Simulation summary

WSe2 monolayer, one impact of a neutral 15 eV Ar atom, perpendicular impact aimed 0.51 Å off the topmost Se and 1.48 Å off W 1.7 Å under the top, slab held at 0 K, depths counted downward from the highest host atom, negative above it; r2SCAN molecular dynamics (remark: one trajectory, not a mean); potential energy gain after 1.3 fs: -0.01 eV; potential energy gain after 8.9 fs: 0.07 eV; potential energy gain after 16.6 fs: 0.88 eV; potential energy gain after 24.9 fs: 5.15 eV; potential energy gain after 31.3 fs: 9.66 eV; potential energy gain after 40.8 fs: 6.63 eV
H-passivated 2×1 Si(100) surface with each dimer atom capped by a single H, one impact of a neutral 25 eV Kr atom, 0° incidence (along the normal), aimed 0.1 Å from the top Si atom, passing an H 1.4 Å above the top at 0.58 Å and an Si at the top at 0.10 Å, slab temperature 0 K, depths from the uppermost host atom, positive into the slab; r2SCAN molecular dynamics (remark: one trajectory, not a mean); potential energy gain after 48.9 fs: 8.81 eV; potential energy gain after 66.6 fs: 8.53 eV; potential energy gain after 148 fs: 20.14 eV; potential energy gain after 268.8 fs: 15.49 eV; potential energy gain after 322.9 fs: 14.62 eV; potential energy gain after 395.4 fs: 13.99 eV
Cu(100), with half a layer of Cl in fourfold hollows (c(2×2)), recoil ejection of CuCl from the surface, CuCl kicked as a unit along the outward surface normal, shared ligands included, bound by 8 Cu-Cu, 1 Cu-Cl and 3 Cl-Cu bonds, Cu 1.66 Å below the topmost atom, 1.01 nm² supercell, T = 0 K, one 6.222 eV recoil trajectory; r2SCAN molecular dynamics; potential energy gain after 15.7 fs: 0.71 eV; potential energy gain after 32.33 fs: 1.44 eV; potential energy gain after 49.31 fs: 1.65 eV; potential energy gain after 70.59 fs: 2.57 eV; potential energy gain after 88.41 fs: 2.72 eV; potential energy gain after 111.53 fs: 3.21 eV
reconstructed a-Al2O3 surface with F, recoil ejection of Al from the surface, outward normal kick of 20.64 eV, Al site with 3 Al-O and 1 Al-F bonds to the surface, 2.74 Å down from the uppermost atom, 1.11 nm² surface cell at 0 K, one trajectory; r2SCAN molecular dynamics (remark: a learned potential made the glass); potential energy gain after 40.81 fs: 13.63 eV; potential energy gain after 48.31 fs: 13.97 eV; potential energy gain after 57.94 fs: 14.96 eV; potential energy gain after 68.18 fs: 15.32 eV
initially clean Al(100) surface with Cl at a coverage of 6.3 × 10¹⁴ cm⁻², recoil ejection of AlCl from the surface, kick along the outward normal to the group fragment of 1 Al and 1 Cl as a whole with ligands that it shared with its neighbours, which has 7 Al-Al and 1 Cl-Al bonds to the surface and whose Al lies 5.03 Å below the highest atom, 1.27 nm² cell at 0 K, one trajectory after a recoil of 4.885 eV; r2SCAN molecular dynamics; potential energy gain after 141.13 fs: 3.50 eV; potential energy gain after 176.19 fs: 3.22 eV; potential energy gain after 213.66 fs: 3.15 eV; potential energy gain after 261.85 fs: 3.54 eV; potential energy gain after 312.49 fs: 3.39 eV
GaN(0001) at an Cl coverage of 3/4 relative to the outermost Ga atoms, recoil ejection of N from the surface, N atom 2.76 Å below the topmost atom, with 4 N-Ga bonds to the surface, 12.44 eV recoil along the outward surface normal, 1.05 nm² cell, 0 K, single trajectory; r2SCAN molecular dynamics; potential energy gain after 49.71 fs: 9.92 eV; potential energy gain after 64.56 fs: 10.02 eV; potential energy gain after 76.51 fs: 10.27 eV; potential energy gain after 90.89 fs: 10.26 eV
(101) α-cristobalite SiO2 with an OCH3 density of 4.9 nm⁻², one impact of a neutral 25 eV Ar atom, 0° incidence, line of flight 2.00 Å from a H atom sitting 1.9 Å above the top and 1.51 Å from another H atom sitting 0.6 Å above the top, T_slab = 0 K, depths below the topmost host atom (negative above); r2SCAN molecular dynamics (remark: the total energy wasn't well conserved; one trajectory, not a mean); potential energy gain after 1.2 fs: -0.01 eV; potential energy gain after 7.1 fs: 0.03 eV; potential energy gain after 13 fs: 0.27 eV; potential energy gain after 19 fs: 0.82 eV; potential energy gain after 25 fs: 1.68 eV; potential energy gain after 31.1 fs: 2.56 eV
bare Ru(0001), one impact of a neutral 75 eV Ar atom, incident along the normal, aimed at a point 0.1 Å from the highest Ru atom, on a line that passes 0.10 Å from Ru at the top and 1.48 Å from Ru 2.0 Å below the top, slab at 0 K, depths below the host's highest atom, negative above it; r2SCAN molecular dynamics (remark: one trajectory, not a mean); potential energy gain after 552.4 fs: 16.26 eV
TiN(111), with a full layer of NH in the places of the next N, one impact of a neutral 25 eV Ar atom, 0° incidence, line of flight 1.44 Å from a H atom sitting 1.0 Å above the top and 1.54 Å from another H atom sitting 1.0 Å above the top, T_slab = 0 K, depths below the topmost host atom (negative above); r2SCAN molecular dynamics (remark: one trajectory, not a mean); potential energy gain after 1.2 fs: -0.03 eV; potential energy gain after 7.1 fs: 0.03 eV; potential energy gain after 13 fs: 0.64 eV; potential energy gain after 19 fs: 2.84 eV; potential energy gain after 26.6 fs: 8.13 eV; potential energy gain after 36.8 fs: 16.95 eV
β-Si3N4(0001) with 6.0 OH and 6.0 NH per nm², one impact of a neutral 50 eV Ar atom, incident along the normal, on a line that passes 1.51 Å from H 1.1 Å above the top and 0.44 Å from H 0.5 Å above the top, slab at 0 K, depths below the host's highest atom, negative above it; r2SCAN molecular dynamics (remark: one trajectory, not a mean); potential energy gain after 323.1 fs: 12.98 eV
amorphous HfO2 with 6.7 OH per nm², then modified (added HF: 1.7 per nm²), recoil ejection of HfF(OH) from the surface, 1.19 nm² cell, 0 K, one simulation of a 10.69 eV kick along the outward normal to the whole HfF(OH) unit, which is anchored by 4 Hf-O bonds and whose Hf sits 2.06 Å below the top atom; r2SCAN molecular dynamics (remark: may be off, as the trajectory didn't conserve energy well; a learned potential made the glass); potential energy gain after 264.75 fs: 7.52 eV; potential energy gain after 343.86 fs: 8.32 eV
2×1 reconstructed Si0.5Ge0.5(100) surface, each dimer atom bearing one H, with F substituted for H at a density of 4.9 per square nanometre, recoil ejection of F from the surface, outward normal impulse on an outermost fluorine atom bound to 1 surface silicon atom, recoil energy 5.167 eV, one trajectory in a 1.22 nm² simulation cell at 0 K; r2SCAN molecular dynamics (remark: may be off, as the trajectory didn't conserve energy well); potential energy gain after 7.72 fs: 1.08 eV; potential energy gain after 16.59 fs: 2.27 eV; potential energy gain after 48.09 fs: 3.23 eV; potential energy gain after 67.59 fs: 3.40 eV; potential energy gain after 193.59 fs: 3.97 eV
InAs(110) surface without adsorbates, recoil ejection of In from the surface, In atom 0.72 Å below the topmost atom, with 3 In-As bonds to the surface, 6.49 eV recoil along the outward surface normal, 1.57 nm² cell, 0 K, single trajectory; r2SCAN molecular dynamics; potential energy gain after 16.28 fs: 0.52 eV; potential energy gain after 33.99 fs: 1.44 eV; potential energy gain after 50.29 fs: 2.19 eV; potential energy gain after 71.73 fs: 2.58 eV; potential energy gain after 94.18 fs: 2.92 eV; potential energy gain after 113.84 fs: 3.30 eV
uncovered W(100) substrate, one impact of a neutral 25 eV He atom, θ = 0° from the surface normal, impact parameters b_1 = 1.45 Å and b_2 = 1.70 Å (both top-layer W), T_slab = 0 K, depth = 0 at the topmost host atom, negative above; r2SCAN molecular dynamics (remark: one trajectory, not a mean); potential energy gain after 168.7 fs: 4.60 eV
bare Mo(110), one impact of a neutral 25 eV Xe atom, incident along the normal, aimed at a point 0.1 Å from the highest Mo atom, on a line that passes 0.10 Å from Mo at the top and 1.47 Å from Mo 2.1 Å below the top, slab at 0 K, depths below the host's highest atom, negative above it; r2SCAN molecular dynamics (remark: the total energy wasn't well conserved; one trajectory, not a mean); potential energy gain after 84.9 fs: 10.70 eV; potential energy gain after 128.6 fs: 17.13 eV; potential energy gain after 211.8 fs: 14.87 eV; potential energy gain after 294.2 fs: 5.36 eV; potential energy gain after 358.3 fs: 8.51 eV; potential energy gain after 407.1 fs: 6.99 eV
bare bixbyite In2O3(111), recoil ejection of O from the surface, kick 50° from the outward normal at a random open azimuth to the O atom, which has 3 O-In bonds to the surface and is outermost, 1.78 nm² cell at 0 K, one trajectory after a recoil of 7.885 eV; r2SCAN molecular dynamics; potential energy gain after 8.68 fs: 1.90 eV; potential energy gain after 19.33 fs: 4.00 eV; potential energy gain after 32.54 fs: 5.00 eV; potential energy gain after 52.5 fs: 5.57 eV
(001)-oriented fluorinated monoclinic ZrO2 with 7.5 bridging F per nm², recoil ejection of O from the surface, O atom 1.75 Å below the topmost atom, with 3 O-Zr bonds to the surface, 12.27 eV recoil along the outward surface normal, 1.07 nm² cell, 0 K, single trajectory; r2SCAN molecular dynamics; potential energy gain after 4.48 fs: 0.82 eV; potential energy gain after 9.2 fs: 2.32 eV; potential energy gain after 13.49 fs: 4.02 eV; potential energy gain after 19.48 fs: 6.21 eV; potential energy gain after 26.56 fs: 7.44 eV; potential energy gain after 33.38 fs: 8.38 eV
WS2 monolayer, one impact of a neutral 25 eV Ar atom, perpendicular impact aimed 1.08 Å off the topmost S and 1.12 Å off W 1.6 Å under the top, slab held at 0 K, depths counted downward from the highest host atom, negative above it; r2SCAN molecular dynamics (remark: one trajectory, not a mean); potential energy gain after 681.5 fs: 7.00 eV
rearranged form of amorphous InGaZnO4 with OH, then modified (added HCl: 5.2 per nm²), recoil ejection of H2O from the surface, kick along the outward normal to the group H2O as a whole, which has no covalent bonds to the surface and whose O lies 1.08 Å below the highest atom, 1.16 nm² cell at 0 K, one trajectory after a recoil of 1.122 eV; r2SCAN molecular dynamics (remark: may be off, as the trajectory didn't conserve energy well; a learned potential made the glass); potential energy gain after 16.3 fs: 0.26 eV; potential energy gain after 34.3 fs: 0.47 eV; potential energy gain after 55.3 fs: 0.66 eV; potential energy gain after 79.3 fs: 0.74 eV; potential energy gain after 106.3 fs: 0.79 eV; potential energy gain after 134.8 fs: 0.86 eV
free-standing single-layer hexagonal BN, one impact of a neutral 15 eV Ar atom, at normal incidence, aimed 0.1 Å from the highest B, flight line 0.10 Å from B and 1.38 Å from N, both in the top level, 0 K slab, depth below the top host atom, with heights above it negative; r2SCAN molecular dynamics (remark: one trajectory, not a mean); potential energy gain after 91.5 fs: 5.72 eV; potential energy gain after 121.1 fs: 6.09 eV; potential energy gain after 163 fs: 7.29 eV
(110)-oriented NiAl with 4.3 × 10¹⁴ chlorine atoms/cm² added to its bare surface, recoil ejection of Al from the surface, kick along the outward normal to the Al atom, which has 6 Al-Ni, 4 Al-Al and 1 Al-Cl bonds to the surface and lies 1.92 Å below the highest atom, 0.92 nm² cell at 0 K, one trajectory after a recoil of 9.264 eV; r2SCAN molecular dynamics; potential energy gain after 62.24 fs: 5.35 eV; potential energy gain after 75.4 fs: 5.83 eV; potential energy gain after 89.4 fs: 6.07 eV; potential energy gain after 104.1 fs: 6.06 eV; potential energy gain after 121.49 fs: 6.19 eV; potential energy gain after 141.69 fs: 6.46 eV
fluorinated bixbyite Y2O3(111) bearing 3.1 F per nm² in bridging sites, recoil ejection of O from the surface, O atom 0.55 Å below the topmost atom, with 3 O-Y bonds to the surface, 10.79 eV recoil along the outward surface normal, 1.94 nm² cell, 0 K, single trajectory; r2SCAN molecular dynamics; potential energy gain after 4.78 fs: 0.84 eV; potential energy gain after 9.93 fs: 2.96 eV; potential energy gain after 14.83 fs: 4.96 eV; potential energy gain after 21.88 fs: 6.65 eV; potential energy gain after 30.25 fs: 7.60 eV; potential energy gain after 38.07 fs: 8.11 eV
monolayer MoS2 with an areal density of 1.4 nm⁻² of Cl substituted on the S sublattice, recoil ejection of Cl from the surface, single recoil event of 3.066 eV, outermost Cl knocked outward at 0° to the surface normal, 3 Cl-Mo bonds to the substrate, 1.40 nm² supercell at 0 K; r2SCAN molecular dynamics (remark: the fragment may still share charge with the slab where its flight was stopped); potential energy gain after 14.46 fs: 0.57 eV; potential energy gain after 27.32 fs: 1.00 eV; potential energy gain after 44.92 fs: 1.35 eV; potential energy gain after 65.51 fs: 1.80 eV; potential energy gain after 85.65 fs: 2.11 eV; potential energy gain after 115.37 fs: 2.23 eV
bare GaAs(110), recoil ejection of Ga from the surface, kick 25° from the outward normal at a random open azimuth to the Ga atom, which has 3 Ga-As bonds to the surface and lies 0.66 Å below the highest atom, 1.35 nm² cell at 0 K, one trajectory after a recoil of 6.752 eV; r2SCAN molecular dynamics; potential energy gain after 128.36 fs: 4.77 eV; potential energy gain after 154.63 fs: 5.18 eV; potential energy gain after 188.46 fs: 5.28 eV